Calculated properties

MgH2 (Pbca) by a fit to the RPA's screening (on r2SCAN's bands) => screening parameter μ 1.21 Å⁻¹
ScMoO4 (P-1) by a fit to the RPA's screening (on r2SCAN's bands) => screening parameter μ 1.42 Å⁻¹
MgF2 (Pbca) by a fit to the RPA's screening (on r2SCAN's bands) => screening parameter μ 1.50 Å⁻¹
SrSn2O3 (Pcca) by a fit to the RPA's screening (on r2SCAN's bands) => screening parameter μ 1.18 Å⁻¹